Calculated properties

Within PW91, the (001) tetragonal NaLuO$_2$ surface in #141 (5.0 Å film) is found to have an electron affinity χ of 1.8 eV. orthorhombic Sn$_2$GeSiO$_8$ in #44 was studied in PBEsol, where its effective mass of electrons equals 0.24 m_e.